| Crystal | Symmetry | System | Theory | Remark | Surface energy [J/m2] |
|---|---|---|---|---|---|
| L10 MgIn | - | (110) facet, 6.9 Å thick | MACE-MPA-0 (machine-learned potential) | - | 0.50 |
| trigonal Nb₃VC₂ | P3m1 | (112̄0) facet, 4.6 Å thick | GGA-PBE | - | 2.92 |
| Ga2S3 | R-3 | (11-20) surface, 9.3 Å film | r2SCAN+rVV10 | doubtful: the cells may differ in a second way, such as a distortion that only some of them made, so their differences needn't come from the stated change | 0.21 |
| orthorhombic PtSn₄ | Ccce | (110) facet, 8.4 Å thick | GGA-PBEsol | - | 0.71 |
| orthorhombic LiC | Immm | (100) facet, 5.4 Å thick | DFT-LDA | doubtful: it includes the strain energy of another functional's geometry | 0.63 |
| monoclinic NiNbO₄ | P2/c | (010) facet, 10.9 Å thick | r²SCAN | - | 1.27 |
| orthorhombic ordered Hf₀.₅Zr₀.₅N | Pmmn | (100) facet, 6.3 Å thick | PET-OMAD-S (machine-learned potential) | - | 2.50 |
| tetragonal FeCoNi | I4mm | (100) facet, 6.2 Å thick | GGA-PBE | - | 2.31 |
| orthorhombic Ru₃NiPt₂Al₆ | Cmmm | (010) facet, 6.4 Å thick | GGA-PBEsol | - | 1.97 |
| rhombohedral PbSnS₂ | R3̄m | (101̄0) facet, 8.3 Å thick | GGA-PBE | doubtful: it includes the strain energy of another functional's geometry | 0.42 |
| InAlGa2P4 | Cm | (010) surface, 5.9 Å film | SevenNet-l3i5 (machine-learned potential) | - | 0.68 |
| monoclinic ordered Ta₀.₂₅Nb₀.₇₅As₀.₂₅P₀.₇₅ | Cm | (010) facet, 8.4 Å thick | GGA-PBEsol | - | 2.91 |